DFT-PBEsol gives the band of the bend of OH bonded to Si (mixed with the motion of the slab's own bonds; Si-O stretch of OH bonded to Si; the 2nd highest in wavenumber of 3 such; one mode per cell) at the reacting site before the step O-H* + SiMe3(NEt2) → O-SiMe2(NEt2)* + CH4 on amorphous SiO2 with 4.1 OH per nm² (1.5 nm² cell) (remark: not checked against measurements; one small patch, and a learned potential made the glass; less sure, as it couples to atoms that were held; rough, from few k-points) an in-plane IR intensity per cell (x + y) of 190 km/mol.